Calculated properties

BLa2NiPd4Pt in I4mm / r2SCAN / N(E) within ~0.4 eV of EF 0.365 states/eV per atom / mixing energy relative to La2Pt2Pd4B and La2Ni2Pd4B in the I4/mmm structure 3.557 meV atom⁻¹
WC-type ruthenium monoboride, substitutional Ir impurity at the Ru site (Ir(Ru)), 1 in 18 / r2SCAN / N(E) within ~0.4 eV of EF 0.281 states/eV per atom
Hf2Te6Ti, neutral vacancy on the Te sublattice (V(Te)) (next to 3 Hf) in a sheet, 27-atom cell / r2SCAN / N(E) within ~0.4 eV of EF 0.495 states/eV per atom
S8TaV2W in P-6m2, substitutional Cl impurity at the S site (Cl(S)) (site 4 of 4), 1 in 24 / LDA / N(E) within ~0.4 eV of EF 0.585 states/eV per atom / near-EF spin polarization -3.47 % / net μ_spin per cell 1.819 Bohr magnetons / largest on-site spin moment 0.367 Bohr magnetons
CoMoRuTi3 in P4mm, neutral Co-on-Ru antisite defect (Co(Ru)), 24-atom cell / r²SCAN+rVV10 / N(E) within ~0.4 eV of EF 0.759 states/eV per atom
cubic strontium ferrate(IV), substitutional Co impurity at the Fe site (Co(Fe)), 1 in 8 / HSE06 (remark: doubtful: the run may have ended in a false, metastable or unconverged electronic or spin state) / N(E) within ~0.4 eV of EF 0.074 states/eV per atom / near-EF spin polarization 85.74 % / net μ_spin per cell 27 Bohr magnetons / largest on-site spin moment 3.960 Bohr magnetons
EuBi2O4Br in P4/mmm / r2SCAN / N(E) within ~0.4 eV of EF 0.133 states/eV per atom / near-EF spin polarization 97.79 % / largest on-site spin moment 6.060 Bohr magnetons
body-centered tetragonal indium / HSE06 (remark: doubtful) / N(E) within ~0.4 eV of EF 0.374 states/eV per atom
TiNb2N3 in P-6m2, neutral Ti vacancy, 48-atom cell / PBEsol / N(E) within ~0.4 eV of EF 0.325 states/eV per atom
Sc4RuRh2Sn in R-3m / LDA / N(E) within ~0.4 eV of EF 0.528 states/eV per atom
Zr2CoPtCu2Al2 in P-4m2 / optB86b-vdW / N(E) within ~0.4 eV of EF 0.599 states/eV per atom
CaCu2As2 in Cmme, Zn substituting for Cu (5-fold site), 1 in 12 / HSE06 / N(E) within ~0.4 eV of EF 0.201 states/eV per atom
vacancy-ordered double perovskite potassium hexabromoosmate / LDA / N(E) within ~0.4 eV of EF 0.510 states/eV per atom / near-EF spin polarization -52.29 % / largest on-site spin moment 1.123 Bohr magnetons
C5NTi3V3 in P4/mmm / r2SCAN (remark: doubtful: the cells may be in different spin or electronic states, so their differences needn't come from the stated change) / N(E) within ~0.4 eV of EF 0.448 states/eV per atom / near-EF spin polarization 13.78 % / largest on-site spin moment 0.661 Bohr magnetons
Hf6FeSe2 in P31m, P substituting for Se, 1 in 6 / r2SCAN / N(E) within ~0.4 eV of EF 0.604 states/eV per atom
CdCu2MgO4 in Cmmm / SOGGA / N(E) within ~0.4 eV of EF 0.390 states/eV per atom